First-principles data

1. TlLa3 (Pm-3m, #221): r2SCAN formation energy -0.32 eV per atom
2. monoclinic gadolinium aluminum borate (C2, #5): r2SCAN first-order pressure coefficient of the electronic gap 32.8 meV/GPa, calculated bandgap volume deformation potential α_V -6.34 eV, calculated hydrostatic deformation potential of the lowest direct gap (dE/d ln V) -6.20 eV, d(log moment)/d(log volume) 0.01, bulk modulus (K) 193 GPa
3. Be2CaGe2 (P4/nmm, #129): r2SCAN plasma energy ħω_p 5.38 eV, RMS Fermi velocity 11.6 ×10⁵ m/s, ρλ 21.4 ×10⁻¹⁶ Ω m², ħω_p,min 1.82 eV, maximum plasma frequency 6.46 eV, ρλ along the most favorable axis 15.1 ×10⁻¹⁶ Ω m²
4. Ir4MgLa2Sb3 (P-4m2, #115): r2SCAN Re(ε) at 633 nm 5.5, imaginary dielectric function ε_2(633 nm) 17
5. InYFr2I6 (Fm-3m, #225): HSE06 calculated E_gap 2.96 eV
6. La2Ni3RuSb4 (P-4m2): r2SCAN electric field gradient V_zz at La -1.62 ×10²¹ V/m², (V_xx − V_yy)/V_zz at the La site 0.68, abs(C_Q) for La 8.06 MHz, highest ν_NQR(La) 1.64 MHz, electric field gradient V_zz at Ru -6.55 ×10²¹ V/m², (V_xx − V_yy)/V_zz at the Ru site 0.00
7. SnZnMgF6 (P312, #149): r2SCAN first-order pressure coefficient of the electronic gap -65.5 meV/GPa, calculated bandgap volume deformation potential α_V 4.82 eV, calculated hydrostatic deformation potential of the lowest direct gap (dE/d ln V) 4.21 eV, bulk modulus (K) 73.6 GPa
8. RhPt14Sb (Cmmm): r2SCAN Rh 4d partial density of states at the Fermi level per eV per Rh atom 1.41, Pt 5d partial density of states at the Fermi level per eV per Pt atom 0.99, Sb 5s partial density of states at the Fermi level per eV per Sb atom 0.13, Sb 5p partial density of states at the Fermi level per eV per Sb atom 0.17
9. Zn2Pt9Mo (P4/mmm, #123): r2SCAN mean Mo spin moment together with the spin it induces in its surroundings 0.41 μ_B
10. FeCaSiO5 (C2/c, #15): r2SCAN+U energy separation to the next valence band of the same spin 0.01 eV
11. RbSb2C2O4F5 (P2_12_12_1, #19): r2SCAN average Bader charge of Rb 0.93 e, average Bader charge of Sb 2.19 e, average Bader charge of C 1.76 e, average Bader charge of O -1.24 e, average Bader charge of F -0.77 e
12. Bi2MnTi6 (P-62m, #189): r2SCAN bulk elastic modulus 98 GPa
13. La6CoRuSn2 (I4/mmm): r2SCAN bare Drude plasma energy 3.90 eV, minimum unscreened plasma energy over polarizations 3.78 eV, lowest bulk plasmon energy 11.30 eV, fraction of incident sunlight absorbed by an opaque specimen 46 %, daylight transmission at 10 nm thickness 26 %, spectral extent of optical hyperbolicity 0.00 eV
14. SnInRhRu (Pmmm, #47): HSE06 calculated E_gap 0.00 eV
15. MoNbTa (I4mm, #107): r2SCAN formation energy -0.13 eV per atom
16. VLiRb2F6 (Fm-3m, #225): r2SCAN+U (V_xx − V_yy)/V_zz at the V site 0.00, abs(C_Q) for V 10.6 MHz, highest ν_NQR(V) 2.26 MHz, electric field gradient V_zz at F 6.84 ×10²¹ V/m², (V_xx − V_yy)/V_zz at the F site 0.30
17. AlZr2 (I4/mcm, #140): r2SCAN calculated E_gap 0.00 eV; vs measured: AlZr2 (phase not stated): band gap 0 eV (metallic, no gap)
18. Sc6PS4 (Cmcm, #63): r2SCAN average Bader charge of Sc 1.48 e, average Bader charge of P -2.27 e, average Bader charge of S -1.65 e
19. Ni3YSi2 (P6/mmm, #191): r2SCAN formation energy -0.72 eV per atom
20. C32H22Cd2N6O14 (P-1, #2): HSE06 calculated E_gap 3.38 eV
21. Ag5Cu2Ca4 (P2/m, #10): r2SCAN R at λ = 450 nm 60 %, R at λ = 550 nm 67 %, R at λ = 633 nm 69 %, R at λ = 650 nm 69 %
22. BaV12S16 (Cm): r2SCAN shifted to the HSE06 gap calculated absorption onset energy minus bandgap 0.03 eV, direct absorption edge (α = 10 μm⁻¹) 1.59 eV, absorption coefficient at 589 nm from direct transitions 24 per μm, ideal PCE at 0.5 μm absorber thickness (direct transitions only) 32.6 %
23. GeNb2Te4 (P2_1/c, #14): r2SCAN+rVV10 electric field gradient V_zz at Ge -20.4 ×10²¹ V/m², (V_xx − V_yy)/V_zz at the Ge site 0.61, abs(C_Q) for Ge 96.8 MHz, highest ν_NQR(Ge) 15.6 MHz
24. VTa2Ca2O8 (C2/c, #15): r2SCAN mean-field critical temperature 263 K, paramagnetic Curie–Weiss temperature -259 K, magnon bandwidth W 47 meV, spin-wave velocity along the fastest direction 19 km/s, minimum spin-wave velocity 0.63 km/s
25. ZnSrBaSe3 (Pnma, #62): r2SCAN+rVV10 convex hull distance ΔE_hull 16 meV/atom, E_coh 4.19 eV per atom, density ρ 5.23 g/cm3
26. PtIrRhMn (Pmmm, #47): r2SCAN n(Mn 3d) per atom summed over filled states 5.5, DOS-weighted average of E − E_F over occupied Mn 3d states -2.86 eV, n(Rh 4d) per atom summed over filled states 8.3, DOS-weighted average of E − E_F over occupied Rh 4d states -2.81 eV, n(Ir 5d) per atom summed over filled states 8.0, DOS-weighted average of E − E_F over occupied Ir 5d states -3.08 eV
27. CaPtAl2 (Cmcm): r2SCAN DOS at the Fermi level (SOC included) 0.38 per eV per atom, cohesive energy with SOC 4.53 eV per atom
28. Bi4Ti3O12 (Aea2): r2SCAN density ρ 7.93 g/cm3; vs measured: density 7.85 g/cm³ (orthorhombic)
29. Pt2Rh2La3Ge4 (Immm, #71): r2SCAN C11 143 GPa, C12 89.3 GPa, C13 85.8 GPa, C22 199 GPa, C23 106 GPa, C33 193 GPa
30. Zn2AgZr (Fm-3m, #225): r2SCAN shortest Ag–Zn distance 2.78 angstrom, shortest Zr–Zn distance 2.78 angstrom
31. Th6PSe3S2 (C2/m, #12): r2SCAN+rVV10 average Bader charge of Th 1.72 e, average Bader charge of P -2.10 e, average Bader charge of Se -1.55 e, average Bader charge of S -1.78 e
32. BaCu2F8 (P-1): r2SCAN shortest Cu–F distance 1.83 angstrom, shortest Ba–F distance 2.63 angstrom